First-principles data

bare Al(111), ordered monolayer of the phosphonic acid C12H11O3P (R-PO(OH)2 → RPO3H* + ½ H2, R = biphenyl-4-yl), 3.63 molecules per nm², 1 per cell
functional: r2SCAN+rVV10 on rev-vdW-DF2 geometries
remark: this kind of calculation missed its lab check; such changes were mostly too negative; a thicker slab binds a little more weakly
change in work function on coating: -1.85 eV

bare tetragonal SrTiO3(001), SrO-ended, ordered monolayer of the alcohol C8H18O (R-OH → RO* + H*, R = octyl, H* on a surface anion), areal density 4.95 nm⁻², 3-molecule supercell
functional: optB88-vdW on rev-vdW-DF2 geometries
remark: this kind of calculation missed its lab check; such changes were mostly too negative
change in work function on coating (the step in the vacuum level, with no band bending): 1.89 eV

clean Pt(111), ordered monolayer of the alcohol C4H10O (R-OH → RO* + ½ H2, R = butyl), areal density 3.75 nm⁻², 1-molecule supercell
functional: r2SCAN+rVV10 on rev-vdW-DF2 geometries
remark: this kind of calculation missed its lab check; such changes were mostly too negative
change in work function on coating: -0.95 eV

bare CoSi2(111), ending in a Si-Co-Si trilayer, ordered monolayer of the phosphonic acid C18H39O3P (R-PO(OH)2 → RPO3H* + ½ H2, R = octadecyl), 4.1 molecules per nm², 2 per cell
functional: rev-vdW-DF2
remark: this kind of calculation missed its lab check; such changes were mostly too negative; a proton has passed between the heads, so the equation gives their average form; includes a rearrangement of the surface
change in work function on coating: -3.08 eV

bare WC(0001), ending in W, ordered monolayer of the carboxylic acid C19H38O2 (R-COOH → RCOO* + ½ H2, R = octadecyl), 4.55 molecules per nm², 1 per cell
functional: r2SCAN+rVV10 on rev-vdW-DF2 geometries
remark: this kind of calculation missed its lab check; such changes were mostly too negative; a carboxylate has bent over, and binds through its carbon too
change in work function on coating: -0.73 eV

clean Ta(110), ordered monolayer of the phosphonic acid C11H26NO3P (R-PO(OH)2 → RPO3H* + ½ H2, R = 11-aminoundecyl), areal density 3.72 nm⁻², 2-molecule supercell
functional: rev-vdW-DF2
remark: this kind of calculation missed its lab check; such changes were mostly too negative; its size may be too small, as electrons may leak into the layer
change in work function on coating: -3.23 eV

β-Si3N4(0001) with OH at 6.0 × 10¹⁴ cm⁻² and NH at 6.0 × 10¹⁴ cm⁻², ordered monolayer of the silanetriol C6H3F5O3Si (O-H* + R-Si(OH)3 → O-Si(OH)2R* + H2O, R = pentafluorophenyl), areal density 4 nm⁻², 2-molecule supercell
functional: optB88-vdW on rev-vdW-DF2 geometries
remark: this kind of calculation missed its lab check; such changes were mostly too negative; the silanes aren't cross-linked
change in work function on coating (the step in the vacuum level, with no band bending): -0.44 eV

clean Rh(111), ordered monolayer of the thiol C11H25NS (R-SH → RS* + ½ H2, R = 11-aminoundecyl), areal density 4.6 nm⁻², 2-molecule supercell
functional: r2SCAN+rVV10 on rev-vdW-DF2 geometries
remark: this kind of calculation missed its lab check; such changes were mostly too negative
change in work function on coating: -2.42 eV

clean RuAl(110) surface, ordered monolayer of the carboxylic acid C7HF5O2 (R-COOH → RCOO* + ½ H2, R = pentafluorophenyl), areal density 2.66 nm⁻², 1-molecule supercell
functional: optB88-vdW on rev-vdW-DF2 geometries
remark: this kind of calculation missed its lab check; r2SCAN+rVV10's magnetism here may be an artefact; such changes were mostly too negative; noisy by about 0.05 eV
change in work function on coating: 0.32 eV

hydroxylated α-Al2O3(1-102), with 4.1 terminal OH and 4.1 bridging OH per nm², ordered monolayer of the silanetriol C4H12O3Si (O-H* + R-Si(OH)3 → O-Si(OH)2R* + H2O, R = butyl), 4.11 molecules per nm², 1 per cell
functional: optB88-vdW on rev-vdW-DF2 geometries
remark: this kind of calculation missed its lab check; such changes were mostly too negative; the silanes aren't cross-linked
change in work function on coating (the step in the vacuum level, with no band bending): -0.03 eV

bare ZrN(100), ordered monolayer of the carboxylic acid C13H26O2 (R-COOH → RCOO* + ½ H2, R = dodecyl), 3.18 molecules per nm², 1 per cell
functional: r2SCAN+rVV10 on rev-vdW-DF2 geometries
remark: this kind of calculation missed its lab check; such changes were mostly too negative
change in work function on coating: 0.19 eV

bare Au(111), ordered monolayer of the carboxylic acid C7H5F9O2 (R-COOH → RCOO* + ½ H2, R = 1H,1H,2H,2H-perfluorohexyl), 3.43 molecules per nm², 1 per cell
functional: r2SCAN+rVV10 on rev-vdW-DF2 geometries
remark: this kind of calculation missed its lab check; such changes were mostly too negative; without the herringbone reconstruction
change in work function on coating: 1.14 eV